{"formula": "Cu2HgSiTe3Se", "sg": "Cm", "case": "(11-1) surface, ending in half a plane of Hg over Te, from the bulk band edges", "xc": "r2SCAN+rVV10", "E_vac − E_CBM [eV]": 4.30}
{"formula": "CuCrO2", "sg": "P63/mmc", "case": "(11-20) surface, ending in CuCrO2 over CuCrO2, from the bulk band edges", "xc": "HSE", "E_vac − E_CBM [eV]": 1.86}
{"formula": "(1 1 1) BaS3 surface", "sg": "P2_12_12, No. 18", "case": "S termination above BaS, from the bulk band edges", "xc": "HSE", "E_vac − E_CBM [eV]": 3.07}
{"formula": "ZnSeO3", "sg": "Pbca", "case": "(010) surface, ending in O over ZnO, from the bulk band edges", "xc": "r²SCAN", "E_vac − E_CBM [eV]": 2.46}
{"formula": "thortveitite (Sc2Si2O7)", "sg": "C2/m, No. 12", "case": "(0 1 0) facet, Sc termination above 2 O, from the bulk band edges", "xc": "HSE", "E_vac − E_CBM [eV]": 0.94}
{"formula": "(1 0 1) Ruddlesden–Popper NaPrTiO4 surface", "case": "O (out of TiO) termination above Ti (out of TiO) and 2 O, from the bulk band edges", "xc": "r²SCAN", "remark": "4f levels left out", "E_vac − E_CBM [eV]": 2.46}
{"formula": "(0 1 0) YTaO4 surface", "sg": "P2_1/c, No. 14", "case": "O termination above O and YTa, from the bulk band edges", "xc": "r²SCAN", "E_vac − E_CBM [eV]": 4.31}
{"formula": "(10-11) Ca3SeS2 surface", "sg": "P-3m1, No. 164", "case": "half a layer of Se termination above Ca, from the bulk band edges", "xc": "r²SCAN", "E_vac − E_CBM [eV]": 2.81}
{"formula": "CsBC3BrF9", "sg": "P213", "case": "(110) surface, ending in F (out of CF) over half a plane of F, half a plane of F, half a plane of F, F, C (out of CF) and C, from the bulk band edges", "xc": "HSE", "E_vac − E_CBM [eV]": 0.95}
{"formula": "Ba2MgB2S6", "sg": "C2/m", "case": "(001) surface, ending in Ba over 2 S, from the bulk band edges", "xc": "HSE", "E_vac − E_CBM [eV]": 2.40}
{"formula": "(2 1 0) HfO2 surface", "sg": "Pca2_1, No. 29", "case": "HfO termination above HfO and O, from the bulk band edges", "xc": "r²SCAN", "E_vac − E_CBM [eV]": 2.06, "experiment": "HfO2 (phase not stated): electron affinity = 2.7 eV"}
{"formula": "Ge3Te2Se", "sg": "P3m1", "case": "(10-10) surface, ending in GeSe over GeTe, from the bulk band edges", "xc": "r2SCAN+rVV10", "E_vac − E_CBM [eV]": 4.20}
{"formula": "(1 0 0) Ru2SeS3 surface", "sg": "P2_1, No. 4", "case": "SeS termination above 2 Ru, from the bulk band edges", "xc": "HSE", "E_vac − E_CBM [eV]": 4.27}
{"formula": "(1 0 -2) G-type La2Si2O7 surface", "case": "La termination above 2 O, from the bulk band edges", "xc": "HSE", "E_vac − E_CBM [eV]": -1.08}
{"formula": "(2 0 1) Zn2HfO4 surface", "sg": "C2/m, No. 12", "case": "O termination above Zn, from the bulk band edges", "xc": "r²SCAN", "E_vac − E_CBM [eV]": 3.23}
{"formula": "(3 1 0) ZnBe3Se4 surface", "sg": "P-43m, No. 215", "case": "Zn (out of ZnBeSe2) termination above Se (out of Be2Se2), ZnBeSe (out of ZnBeSe2), BeSe2 (out of Be2Se2) and ZnBeSe2, from the bulk band edges", "xc": "r²SCAN", "E_vac − E_CBM [eV]": 2.12}